Simulation summary

amorphous In-Ga mixed oxide with a molar In-to-Ga ratio of 1:1, O atom (bonded to 2 In and 2 Ga; 2.68 Å from the defect) at interstitial H (charge -1; as H on metal; nearest metals In at 1.8 Å, Ga at 2.3 Å, Ga at 2.9 Å, In at 3.0 Å and Ga at 3.2 Å); DFT (r2SCAN) (remark: such values missed their lab check; a learned potential made the glass; usually not the lowest form at this charge); quadrupole coupling C_Q of ¹⁷O 3.25 MHz; field-gradient asymmetry η 0.38
ordered Hf0.5Zr0.5O2 (space group No. 7), magnesium substitutional on hafnium, polar orthorhombic phase, Hf and Zr in alternate (001) planes, charge -1, spin 1/2, about C1 symmetry, nucleus: O with 1 Mg at 2.11 Å, 1 Hf at 2.26 Å and 1 Zr at 2.28 Å, with the most spin; r2SCAN on HSE06 geometries; quadrupole coupling eQVzz/h of ¹⁷O -13.1 MHz; net spin on the atom (in its Voronoi cell) 0.774 electrons
adsorbate-free InP(110), reaction Mg(C5H5)2(g) → MgC5H5* + C5H5* (dissociative adsorption; MgC5H5 goes to the In atom and C5H5 to the P atom) at two top atoms that surface each other across a trough (bare In and bare P), surface cell area 1.47 nm²; RPBE//r2SCAN+rVV10 (remark: r2SCAN+rVV10 missed its lab check on barriers; a lower path may exist); activation barrier (from an intermediate) 1.17 eV; transition-state energy (relative to the separated reactants) 1.66 eV; reverse barrier (from an intermediate) -0.12 eV; overall barrier (largest rise from any state to a later one) 1.66 eV
pristine TiN(100), reaction [CHO2]* + MoO2Cl2 → Cl* + [CHO2]MoO2Cl* at a full inhibitor layer of HCOOH (bound by HCOOH → CHO2* + ½ H2; 5.6 per nm²), less one molecule per cell,, 1.78 nm² surface unit cell; rev-vdW-DF2//r2SCAN+rVV10 (remark: not checked against measurements); transition-state energy (relative to the separated reactants) -0.67 eV; activation barrier (from the adsorbed state) 0.92 eV; reaction energy (from the separated reactants to the adsorbed products) -1.00 eV
dissociation of adsorbed Cu(CF3C(O)CC(CF3)O) into adsorbed Cu and adsorbed CF3C(O)CC(CF3)O on Al-terminated θ-CuAl2(001); harmonic transition-state theory on optB88-vdW//rev-vdW-DF2 (remark: the same calculation in rev-vdW-DF2 missed its lab check on barriers); log10 of the forward rate constant in s⁻¹ (200 °C) 7.7; log10 of the forward rate constant in s⁻¹ (300 °C) 8.5; log10 of the forward rate constant in s⁻¹ (400 °C) 9.1
a-In–Ga–Zn–O with cation ratio In:Ga:Zn = 1:1:4, O atom (bonded to 4 Zn at 1.97 to 2.03 Å), defect-free quenched configuration #3; r2SCAN with semicore states (remark: such values missed their lab check; a learned potential made the glass); quadrupole coupling C_Q of ¹⁷O -2.87 MHz
TeH + I⁻ channel of DEA to gaseous TeHI; r2SCAN-D4//ωB97X-D3(BJ) (remark: not checked against measurements); thermochemical threshold energy at 0 K -1.42 eV
Rh(111) with a terrace Br density of 1.0 per nm², etch step *Rh + *Br → RhBr(g) (the Rh is an adatom, and takes Br from the terrace), surface unit cell of 0.99 nm²; r2SCAN+rVV10 (remark: not checked against measurements; r2SCAN+rVV10's magnetism here may be an artefact; the open-shell product is less sure); reaction energy (to the separated products) 4.36 eV; desorption energy of the gaseous product 4.36 eV
ZnInGaO4 (space group R3m), Sr on In's site; DFT (r2SCAN); unpaired electrons (charge 0) 1; unpaired electrons (charge -1) 0.0
wurtzite-structure Al0.75Sc0.25N with 8.33% of its cation sites occupied by B, (0001) film, ε_xx = ε_yy = -1%, single SQS cell (Al32Sc12B4N48), single ferroelectric domain; r2SCAN+rVV10; clamped-ion piezoelectric constant e33 -0.59 C/m²; internal-strain part of the piezoelectric constant e33 2.55 C/m²; clamped-ion elastic constant C33 429 GPa
amorphous In-Ga-Zn oxide (In:Ga:Zn = 1:2:1), 36 Ga atoms, defect-free, quenched sample 1; HSE06 on r2SCAN geometries (remark: such values missed their lab check; a learned potential made the glass); mean size of the quadrupole coupling C_Q of ⁷¹Ga (over all) 17.6 MHz; mean size of the quadrupole coupling C_Q of ⁷¹Ga (over the 18 bonded to 4 O) 19.5 MHz; mean size of the quadrupole coupling C_Q of ⁷¹Ga (over the 17 bonded to 5 O) 15.4 MHz
bare α-Al2O3(0001), ordered monolayer of the phosphonic acid C10H6F17O3P (R-PO(OH)2 → RPO3H* + H*, R = 1H,1H,2H,2H-perfluorodecyl, H* on a surface anion), 2.04 molecules per nm², 2 per cell; optB88-vdW on rev-vdW-DF2 geometries (remark: not checked against measurements; protons moved, so the layer isn't quite the equation's product; includes a rearrangement of the surface); reaction energy per molecule (from the uncoated surface and the gas, negative if favourable) -5.31 eV
gaseous RhI(CO)3, name: tricarbonyliodorhodium; CCSD(T)//ωB97X-D3(BJ) (remark: not checked against measurements); vertical ionization energy 8.61 eV; adiabatic ionization energy 8.64 eV; adiabatic electron affinity 1.68 eV
Si (space group No. 227), substitutional Sb on the Si site at the 90° Shockley partial dislocation, Burgers vector 1/6⟨112⟩, line along ⟨110⟩, glide plane (111), core structure: glide set, with the double-period reconstruction, one defect per 15.4 Å of line; HSE06 on r2SCAN geometries (remark: the same calculation in r2SCAN missed its lab check); binding energy to the dislocation (positive if they attract, Fermi level 0.09 eV above the valence band) 0.28 eV; binding energy to the dislocation (positive if they attract, Fermi level 0.97 eV above the valence band) 0.28 eV
antipolar Pbca phase of ZrO2 with Y substituted on 6.25% of the cation sites and 1.56% of the O sites vacant for charge compensation, cell and ions relaxed to zero stress, single Zr30Y2O63 SQS cell; HSE06 on r2SCAN+rVV10 geometries (remark: not checked against measurements); calculated band gap (counting any defect levels) 4.9 eV
substitutional Si on the Ir site at the Σ3 (112)[1-10] symmetric tilt grain boundary of CsCl-type IrAl, one impurity atom per 0.88 nm²; DFT (r2SCAN) (remark: not checked against measurements); Rice-Wang change in the work of separation per solute atom (negative if embrittling) (solute at its most stable site on either fracture surface) -3.45 eV; change in the work of separation per area (solute at its most stable site on either fracture surface) -0.63 J/m²; free-surface segregation energy from a substitutional site in bulk IrAl (negative if bound) (solute at its most stable site on either fracture surface) -4.60 eV